Calculated properties

InGaZnO4 with an amorphous structure, O atom (bonded to 2 In and 1 Ga; to 2 In, 1 Ga and 1 Zn without the defect; 3.62 Å from the defect) at interstitial H (charge +1; as a hydroxyl; nearest metals Ga at 2.4 Å, In at 2.6 Å, Ga at 2.8 Å, Ga at 2.9 Å and Zn at 3.0 Å); DFT (r2SCAN) (remark: such values missed their lab check; a learned potential made the glass; includes a lasting rearrangement of the glass); ¹⁷O quadrupolar coupling constant C_Q 4.92 MHz; quadrupolar asymmetry 0.32